First-principles data

According to RPBE//r²SCAN+rVV10, the reaction SiH2Cl2(g) → SiH2Cl* + Cl* (dissociative adsorption; the two halves go to facing atoms of two dimer rows) at whichever two nearby dimer atoms give the lowest path (bare Ge and bare Ge) on biaxially strained (+1.5%) clean Ge(001)-(2×1) (2.64 nm² cell) (remark: not checked against measurements) has a pre-reaction adsorption energy, negative when bound of 0.37 eV, a reaction energy relative to the separated reactants of -0.40 eV and a reaction energy relative to the separated reactants, product at the best site found of -0.69 eV.

At the optB88-vdW//rev-vdW-DF2 level, MoBr on B/Mo(110) at an B precoverage of 23.2 atoms/nm² (1.12 nm² cell) (remark: the same calculation in rev-vdW-DF2 missed its lab check on clean surfaces) shows a formation energy (reference species: Mo(s), HBr(g), H<sub>2</sub>(g)) of -3.06 eV.

According to ωB97M-V//ωB97X-D3(BJ), gaseous MoCp2(NH2)⁻ (anion of: amidobis(cyclopentadienyl)molybdenum) has a spin multiplicity of the ground state of 1.

According to r²SCAN+rVV10, the reaction Ru(tmm)(CO)3 → C7H5O3Ru* + H* (by C-H scission; Ru(tmm)(CO)3 = tricarbonyl(trimethylenemethane)ruthenium) at a full inhibitor layer of (dimethylamino)trimethylsilane (bound by SiMe3(NMe2) → SiC5H14N* + ½ H2; 2.0 per nm²), less one molecule per cell, on bare Co(0001) (1.47 nm² cell) (remark: not checked against measurements; no path to this product was searched) has a final-state energy with products adsorbed, relative to reactants at infinite separation of -3.00 eV.